[r2SCAN] Ti2ZrBa3O9 in P4/mmm, +4.5% shear strain between [110] and [001]: average distance from each atom to its closest neighbor = 2.160 Å, minimum first-shell coordination distance d_min of Zr = 2.042 Å, longest Zr bond length in the first coordination shell = 2.154 Å
[PBEsol] PbSn2Si in Pmm2, on the lattice of Sn2GeSi: average distance from each atom to its closest neighbor = 2.569 Å, mean distance between the lead site and the 4 closest atoms = 2.640 Å
[PBE] tetragonal cuprous mercuric iodide, +2.4% uniaxial strain along [110], other dimensions held: average distance from each atom to its closest neighbor = 2.681 Å, minimum first-shell coordination distance d_min of Cu = 2.640 Å, longest Cu bond length in the first coordination shell = 2.654 Å
[PBE] GaInPAs in P3m1, -3% uniaxial strain along [0001], other dimensions held: average distance from each atom to its closest neighbor = 2.436 Å, minimum first-shell coordination distance d_min of In = 2.532 Å, longest In bond length in the first coordination shell = 2.624 Å
[PBEsol] ordered Ga0.75In0.25N in I4/mmm, on the lattice of Sc3InN4: average distance from each atom to its closest neighbor = 2.206 Å, mean distance between the gallium site and the 6 closest atoms = 2.244 Å
[PBEsol] CuNa2Br3 in P-3m1, on the lattice of Ag2CuBr3: average distance from each atom to its closest neighbor = 2.738 Å, mean distance between the sodium site and the 6 closest atoms = 2.851 Å
[PBE] alpha-quartz silicon(IV) oxide, +3% uniaxial strain along [0001], other dimensions held: average distance from each atom to its closest neighbor = 1.627 Å, minimum first-shell coordination distance d_min of O = 1.627 Å, longest O bond length in the first coordination shell = 1.629 Å
[PBE] ordered Sn0.125Ge0.875 in P-43m, on the lattice of SnSi7: average distance from each atom to its closest neighbor = 2.416 Å, mean distance between the germanium site and the 4 closest atoms = 2.419 Å
[PBEsol] Co5La in P6/mmm, on the lattice of LaPt5: average distance from each atom to its closest neighbor = 2.750 Å, Co-site bond distance averaged over the first neighbor shell = 2.682 Å
[PBEsol] ordered Mg0.5Zn0.5O in P-6m2, +1.6% uniaxial strain along [0001], other dimensions held: average distance from each atom to its closest neighbor = 2.006 Å, minimum first-shell coordination distance d_min of O = 2.006 Å, longest O bond length in the first coordination shell = 2.175 Å
[PBEsol] NiSnBr4, sheet: average distance from each atom to its closest neighbor = 2.608 Å, thickness excluding van der Waals radii = 3.160 Å, a-axis lattice constant = 3.822 Å, length of lattice vector b = 7.130 Å, mean distance between the tin site and the 6 closest atoms = 2.951 Å
[rev-vdW-DF2] Ge2InSbTe5 in R3m, on the lattice of Ge2BiSbTe5: average distance from each atom to its closest neighbor = 2.938 Å, mean distance between the indium site and the 6 closest atoms = 3.054 Å